Calculated properties

orthorhombic FO6P2Y (Cmcm) by r²SCAN => total magnetic moment per atom 0.00 μ_B/atom
CaCuGa (Pnma) by r²SCAN => total magnetic moment per atom 0.00 μ_B/atom
orthorhombic AlAs2Cs2Rb (Ibam) by r2SCAN+rVV10 => total magnetic moment per atom 0.00 μ_B/atom
TiTc2Si6 (I4/mmm) by r²SCAN => total magnetic moment per atom 0.00 μ_B/atom
orthorhombic K2NiP (Cmcm) by r²SCAN (remark: the magnetic order is undecided) => total magnetic moment per atom 0.25 μ_B/atom
Ca2H2O (P-3m1) by HSE06+D3 => total magnetic moment per atom 0.00 μ_B/atom
orthorhombic I2Sn (Pmma) by optB86b-vdW => total magnetic moment per atom 0.00 μ_B/atom
tetragonal InPb2Sn2 (I4/mmm) by r2SCAN+rVV10 => total magnetic moment per atom 0.00 μ_B/atom
orthorhombic HgNa2Pb (Cmcm) by r2SCAN+rVV10 => total magnetic moment per atom 0.00 μ_B/atom
rhombohedral Ca2Sn3Te5 (R-3m) by r2SCAN+rVV10 => total magnetic moment per atom 0.00 μ_B/atom
rhombohedral Cl6RaSe (R-3m) by r2SCAN+rVV10 => total magnetic moment per atom 0.00 μ_B/atom
orthorhombic InSr2Tl5 (Amm2) by PBEsol => total magnetic moment per atom 0.00 μ_B/atom
rhombohedral ordered Ga0.5Al0.5Se (R3m) by r2SCAN+rVV10 => total magnetic moment per atom 0.00 μ_B/atom
tetragonal BaCu2Mg2 (I4/mmm) by r²SCAN => total magnetic moment per atom 0.00 μ_B/atom
rhombohedral N2SrTh (R-3m) by r2SCAN+rVV10 => total magnetic moment per atom 0.00 μ_B/atom
rhombohedral MoSSe (R3m) by HSE06+D3 => total magnetic moment per atom 0.00 μ_B/atom
cubic H2Na3 (Pm-3m) by r²SCAN => total magnetic moment per atom 0.20 μ_B/atom
cubic AuBaSi (P213) by r²SCAN => total magnetic moment per atom 0.00 μ_B/atom
tetragonal BLiS2 (I-42d) by PBEsol => total magnetic moment per atom 0.00 μ_B/atom
orthorhombic InTh (Cmcm) by r²SCAN (remark: the magnetic order is undecided) => total magnetic moment per atom 0.17 μ_B/atom
monoclinic BrClSn (P21/c) by r2SCAN+rVV10 => total magnetic moment per atom 0.00 μ_B/atom
orthorhombic As4NbRb7 (Pmn21) by r2SCAN+rVV10 => total magnetic moment per atom 0.00 μ_B/atom
orthorhombic In5Sr3 (Cmcm) by r²SCAN => total magnetic moment per atom 0.00 μ_B/atom
rhombohedral Cl12Cs4Ge3Mg (R3m) by r2SCAN+rVV10 => total magnetic moment per atom 0.00 μ_B/atom
orthorhombic MgO4PRb (Pna21) by r2SCAN+rVV10 => total magnetic moment per atom 0.00 μ_B/atom
tetragonal B4Ni4Y (P42/n) by r²SCAN => total magnetic moment per atom 0.00 μ_B/atom
cubic Al3ClGe3Na4O12 (P-43n) by r²SCAN => total magnetic moment per atom 0.00 μ_B/atom
orthorhombic P2Si (Pnnm) by r²SCAN => total magnetic moment per atom 0.00 μ_B/atom
hexagonal PRuZr by r²SCAN => total magnetic moment per atom 0.00 μ_B/atom
orthorhombic PdY (Cmcm) by r²SCAN => total magnetic moment per atom 0.00 μ_B/atom
antiperovskite AuORb3 (Pm-3m) by HSE06 => total magnetic moment per atom 0.00 μ_B/atom
Ba2AuBO3 (P-3m1) by r2SCAN+rVV10 => total magnetic moment per atom 0.00 μ_B/atom